Computed values

- tetragonal ZrO2:Al,Mo (P42/nmc, 12.5% Al and 6.25% Mo relative to all cations), zero stress, one Zr26Al4Mo2O64 special quasirandom structure (SQS): hybrid DFT (HSE06) (remark: not checked against measurements; the tetragonal cell is distorted, and is tetragonal only on average) calculated bandgap energy (counting any defect levels) 3.75 eV
- gaseous GaCpMe, name: (cyclopentadienyl)(methyl)gallium: ωB97M-V without VV10//ωB97X-D3(BJ) (remark: not checked against measurements) mean static electronic polarizability ⟨α⟩ 15.7 Å³
- gaseous ZnPh2, name: diphenylzinc: PBE0-D3(BJ)//ωB97X-D3(BJ) (remark: not checked against measurements) vertical ionisation energy (VIE) 8.55 eV, adiabatic ionisation energy 8.39 eV
- NiSi (space group Pnma), MnP prototype, b < a < c setting, pure shear stress on (010) along [001], other strains free to relax: DFT (r2SCAN) small-strain shear modulus 121 GPa
- tetragonal (P42/nmc) Hf0.5Zr0.5O2 with Mo on 12.5% of the cation sites and compensating vacancies on 6.25% of the cation sites, stress-free, one quasi-random Zr14Hf12Mo4O64 cell: HSE06 on r2SCAN+rVV10 geometries (remark: not checked against measurements; the tetragonal cell is distorted, and is tetragonal only on average) calculated bandgap energy (counting any defect levels) 3.40 eV
- clean NiAl(110) slab, Cl atom (in Cl2HSi; bonded to Si; one of 2 alike) of reacted SiHCl3 (split into Cl2HSi (on Ni) and Cl (on Al and Ni)), coverage = 1.08/nm2: r2SCAN ΔSCF on r2SCAN+rVV10 geometries (remark: its lab check passed, but had no case like this; other products may be lower) binding energy of the Cl 2p3/2 photoemission line (zero at the Fermi level, calibrated using one measured line) 199.13 eV
- wurtzite CoO(0001) with 5.7 bridging OH per nm² (a model of native cobalt oxide), H2O adsorbed on a full inhibitor layer of acetylacetone (enol) (bound by Hacac + OH* → C5H7O2* + H2O; 2.8 per nm²), 1.40 nm² surface unit cell: r2SCAN+rVV10 (remark: this method missed its lab check on layers' densities and losses; includes a rearrangement of the surface) molecular adsorption energy (negative if bound) -1.06 eV
- bare Mo(110), recoil ejection of Mo from the surface, kick along the outward normal to the Mo atom, which has 10 Mo-Mo bonds to the surface and is outermost, 0.84 nm² cell at 0 K, one trajectory after a recoil of 8.041 eV: r2SCAN molecular dynamics attractive force drawing Mo back to the surface after 138.38 fs 0.91 eV/Å, attractive force drawing Mo back to the surface after 174.38 fs 0.48 eV/Å, attractive force drawing Mo back to the surface after 216.38 fs 0.24 eV/Å
- cubic rocksalt (B1) Ga0.75Sc0.25N with 16.7% indium substitution on the cation sublattice, zero stress, one Ga28Sc12In8N48 special quasirandom structure (SQS): DFT (PBEsol) (remark: not checked against measurements) a lattice parameter 4.371 Å
- gas-phase reaction SiH3(NEt2) + H2O → SiH3(OH) + HNEt2: r2SCAN-D4//PBE0-D3(BJ) (remark: not checked against measurements) reaction enthalpy at 298 K -44.7 kJ mol⁻¹
- AlH3(ads) on RuAl(100) with Al termination: rev-vdW-DF2 ΔZPE of adsorption 0.11 eV, net Bader charge of the adsorbate -0.41 e, adsorption-induced work function change at a coverage of one adsorbate per 1.07 nm² 0.48 eV, highest harmonic vibrational frequency of the adsorbate 1811 1/cm
- B2O3-I: RPBE//rev-vdW-DF2 (remark: not checked against measurements; has imaginary modes) ΔGf at T = 200 °C, p(O2) = 1 bar (harmonic, reference states: α-B, O2 gas) -1.924 eV atom⁻¹, ΔGf at T = 300 °C, p(O2) = 1 bar (harmonic, reference states: α-B, O2 gas) -1.870 eV atom⁻¹, ΔGf at T = 400 °C, p(O2) = 1 bar (harmonic, reference states: α-B, O2 gas) -1.816 eV atom⁻¹